Calculated properties

a NiRuSc<sub>2</sub>(110) slab (P4/mmm) (6.7 Å thin film) was studied in HSE06 hybrid DFT, where its near-Fermi-level density of states (DOS, window half-width ≈ 0.2 eV) equals 0.560 states/eV per atom.
SnHgCu<sub>2</sub>SeTe<sub>3</sub> (Cm) was studied in r2SCAN meta-GGA, where its cell parameter a equals 8.715 angstrom, its lattice parameter b equals 8.721 angstrom, its unit-cell parameter c equals 7.452 angstrom, its calculated density equals 6.534 g/cm^3, its average nearest-neighbor distance ⟨d<sub>NN</sub>⟩ equals 2.549 angstrom and its average distance d<sub>avg</sub> from Se to the 4 nearest atoms equals 2.555 angstrom.
Within r2SCAN meta-GGA, the neutral F self-interstitial (F<sub>i</sub>) in Ba<sub>2</sub>F<sub>2</sub>BrI (P4mm) (supercell size: 24 atoms) is found to have a maximum displacement of a host atom from its unrelaxed position of 0.491 angstrom.
a BaPt<sub>2</sub>GeBi(010) slab (P2<sub>1</sub>/m) (7.0 Å thin film) was studied in r2SCAN meta-GGA, where its near-Fermi-level density of states (DOS, window half-width ≈ 0.2 eV) equals 0.539 states/eV per atom.